DFT results

When a recoiling N atom in GaN (P63mc) (wurtzite structure, bonded to 4 Ga, 192-atom cell at 0 K, kicked about 3° off [000-1], 3° from pointing at a bonded neighbour, on a line that passes 0.1 Å from the Ga atom 1.9 Å ahead, one trajectory after a recoil of 74 eV) is calculated with r2SCAN molecular dynamics (remark: the pseudopotentials are a few % off in the closest collision), the recoil atom displacement after 26.28 fs is 2.03 Å, the recoil atom displacement after 38.68 fs is 2.26 Å, the recoil atom displacement after 57.78 fs is 3.94 Å, the recoil atom displacement after 87.9 fs is 5.53 Å, the recoil atom displacement after 131.81 fs is 5.99 Å and the recoil atom displacement after 194.32 fs is 5.83 Å. When a recoiling Ga atom in GaP (F-43m) (bonded to 4 P, 144-atom cell at 0 K, kicked about 3° off [100], 53° from pointing at a bonded neighbour, on a line that passes 1.8 Å from the P atom 4.2 Å ahead, one trajectory after a recoil of 18.8 eV) is calculated with r2SCAN molecular dynamics, the recoil atom displacement after 654.04 fs is 4.92 Å. We ran r2SCAN molecular dynamics on the Si primary knock-on atom (PKA) in trisilicon tetranitride (Si₃N₄) (β-Si₃N₄ structure, 4-fold coordinated by N, 182-atom supercell at 0 K, PKA direction [-0.54 0.06 0.49 -1], 34° from the nearest bond direction, impact parameter 0.3 Å with the Si atom 3.0 Å ahead, single trajectory at a PKA energy of 97.2 eV) and found that its recoil atom displacement after 412.7 fs is 1.76 Å. We ran r2SCAN molecular dynamics on the O primary knock-on atom (PKA) in hafnium(IV) oxide (HfO₂) (monoclinic baddeleyite, a < b < c, β = 99°, PKA coordinated by 3 Hf, 192-atom supercell at 0 K, recoil direction about 3° from [010] and 40° from the direction to a bonded neighbor, impact parameter 1.2 Å to the O atom 2.5 Å ahead, single trajectory at a PKA energy of 22.6 eV) and found that its recoil atom displacement after 27.69 fs is 3.10 Å, its recoil atom displacement after 41.2 fs is 3.40 Å, its recoil atom displacement after 63.52 fs is 3.15 Å, its recoil atom displacement after 95.12 fs is 3.72 Å, its recoil atom displacement after 138.59 fs is 4.06 Å and its recoil atom displacement after 209.28 fs is 3.72 Å.